DFT results

When GeClBr (C2/m) (at 4 GPa) is calculated with rVV10, the volume is 24.9 Å³ per atom.
When LaAuPdIn (R3m) is calculated with DFT-LDA (remark: doubtful: it includes the strain energy of another functional's geometry), the E_f is -0.70 eV atom⁻¹.
We ran DFT-LDA on BaCoIrO6 (P312) and found that its density of states within about 0.4 eV of the Fermi energy is 0.587 states/eV per atom, its mixing energy relative to BaIr2O6 and BaCo2O6 in the P-31m structure is -56.15 meV per atom, its Voigt–Reuss–Hill shear modulus is 39.00 GPa, its polycrystalline Young's modulus (Hill) is 104.5 GPa, its highest phonon frequency at q = 0 for the cell used in the calculation is 727.9 cm-1 and its polycrystalline Poisson's ratio ν (Hill average) is 0.340.
We ran EAM (force field) on AgTi4 (I4/mmm) (+1.5% shear strain between [100] and [001]) (remark: without LO-TO splitting) and found that its highest phonon wavenumber at q = 0 (without LO–TO splitting) is 271 cm-1.